Ni5 Se1 Zn1 (space group P4/mmm, No. 123) / r2SCAN meta-GGA / Bader volume averaged over Ni sites 11.4 Å3 / Bader volume averaged over Zn sites 10.5 Å3 / Bader volume averaged over Se sites 16.5 Å3
Na1 P2 S6 Sm1 (space group P2_1/c, No. 14) / r2SCAN meta-GGA / Bader volume averaged over Na sites 10.1 Å3 / Bader volume averaged over Sm sites 17.9 Å3 / Bader volume averaged over P sites 10.5 Å3 / Bader volume averaged over S sites 29.0 Å3
Ga3 Sc10 Te3 (space group P-62m, No. 189) / r2SCAN meta-GGA / Bader volume averaged over Sc sites 14.3 Å3 / Bader volume averaged over Ga sites 32.9 Å3 / Bader volume averaged over Te sites 35.0 Å3
Cu3 Mg1 Pd4 (space group P4/mmm, No. 123) / r2SCAN meta-GGA / Bader volume averaged over Mg sites 5.1 Å3 / Bader volume averaged over Pd sites 17.5 Å3 / Bader volume averaged over Cu sites 11.5 Å3
ScPt5Al (space group P4/mmm) / r2SCAN meta-GGA / Bader volume averaged over Sc sites 9.2 Å3 / Bader volume averaged over Pt sites 19.7 Å3 / Bader volume averaged over Al sites 4.3 Å3
As2 Au1 Sn3 (space group Immm, No. 71) / r2SCAN meta-GGA / Bader volume averaged over Au sites 26.2 Å3 / Bader volume averaged over Sn sites 21.4 Å3 / Bader volume averaged over As sites 25.3 Å3
Ge3 H2 K3 O10 Tb1 (space group Pnma, No. 62) / r2SCAN meta-GGA / Bader volume averaged over K sites 20.6 Å3 / Bader volume averaged over Tb sites 14.1 Å3 / Bader volume averaged over Ge sites 8.1 Å3 / Bader volume averaged over O sites 17.8 Å3 / Bader volume averaged over H sites 1.5 Å3
Bi1 C1 La2 Y1 (space group P4/mmm, No. 123) / r2SCAN+rVV10 / Bader volume averaged over La sites 24.6 Å3 / Bader volume averaged over Y sites 18.7 Å3 / Bader volume averaged over C sites 18.6 Å3 / Bader volume averaged over Bi sites 47.2 Å3